DFT results

At the HSE12 level, a (0 0 1) slab of cubic FeSeS [P213, cubic] (film thickness 11.0 Å) shows a calculated direct band gap of 3.225 eV. At the HSEsol level, an ultrathin sheet of orthorhombic MoSSe [Pmma, orthorhombic] (N = 2 layers) shows a calculated direct band gap of 1.998 eV. According to HSE06 hybrid DFT, monoclinic GaAl3P2Sb2 [Cm, monoclinic] has a calculated direct band gap of 1.416 eV and a harmonic average of the effective mass of holes over crystal directions of 0.233 m_e. According to HSEsol, the (110) surface of Hg2SeTe [I-42d] (9.0 Å film) has a calculated direct band gap of 1.257 eV. At the HSE06+D3(BJ) level, an ultrathin sheet of monoclinic Ga6Te3SeS2 [Cm, monoclinic] (N = 2 layers) shows a calculated direct band gap of 2.249 eV. According to HSE06 hybrid DFT, a (1 1 0) slab of orthorhombic SnSiGe2 [Imm2, orthorhombic] (slab thickness 11.8 Å, H-passivated) has a calculated direct band gap of 1.777 eV. According to HSE06 hybrid DFT, the (110) surface of Bi2Si2O7 [C2/m] (16.7 Å film) has a calculated direct band gap of 3.616 eV. According to BEEF-vdW, a (0 1 0) slab of monoclinic Rb2CaSn2Se4 [C2/m, monoclinic] (film thickness 8.3 Å) has a calculated direct band gap of 1.167 eV. According to HSE06 hybrid DFT, monoclinic ThTlTe2Br [P21/m, monoclinic] has a calculated direct band gap of 2.080 eV. At the HSE06 hybrid DFT level, the (010) surface of LuSeO3F [P21/m] (3.4 Å film) shows a calculated direct band gap of 5.714 eV. According to mTASK, orthorhombic FrAgS [Cmcm, orthorhombic] has a calculated direct band gap of 3.810 eV. At the HSE06 hybrid DFT level, a (1 1 0) slab of tetragonal GaAl4N5 [I4/m, tetragonal] (film thickness 18.3 Å) shows a calculated direct band gap of 3.613 eV. According to HSE06 hybrid DFT, the (100) surface of Ca4PbTe5 [I4/mmm] (6.7 Å film) has a calculated direct band gap of 0.631 eV. At the HISS+SOC level, the (100) surface of KPdH [Cmcm] (10.9 Å film) shows a calculated direct band gap of 1.944 eV. According to HISS, the (110) surface of La2Si2O7 [C2/m] (5.7 Å film) has a calculated direct band gap of 5.707 eV. At the DFT-LDA level, the (100) surface of AgTlI2 [I4/mcm] (12.3 Å film) shows a calculated direct band gap of 1.372 eV. According to r2SCAN+D3(BJ), a sheet of HfZr2S3Te3 [P1] (3 layers) (remark: doubtful: the gap is so narrow that the bands may be crossed or inverted) has a calculated direct band gap of 0.316 eV. At the HSE06 hybrid DFT level, a (1 1 0) slab of orthorhombic Ga2NP [Pmc21, orthorhombic] (film thickness 15.2 Å) shows a calculated direct band gap of 1.841 eV. According to HSE06 hybrid DFT, orthorhombic Na3Ca2TaO6 [Fddd, orthorhombic] has a calculated direct band gap of 6.013 eV. According to SG4, a (10-10) slab of hexagonal CaAuSb [P63mc, hexagonal] (film thickness 4.0 Å) (remark: doubtful: the gap is so narrow that the bands may be crossed or inverted) has a calculated direct band gap of 0.553 eV. According to HISS, tetragonal KAg2PSe4 [I-42m, tetragonal] has a calculated direct band gap of 2.382 eV and a harmonic average of the effective mass of holes over crystal directions of 0.519 m_e. According to N12-SX, a (11-20) slab of trigonal HgSbP [P3m1, trigonal] (film thickness 9.6 Å) has a calculated direct band gap of 0.524 eV. According to HSE06 hybrid DFT, a (0 1 0) slab of monoclinic MgCuInTe3 [Cm, monoclinic] (film thickness 4.4 Å) has a calculated direct band gap of 2.319 eV. According to N12-SX, the (11-20) surface of InAl3As3Sb [P3m1] (8.3 Å film) has a calculated direct band gap of 2.021 eV.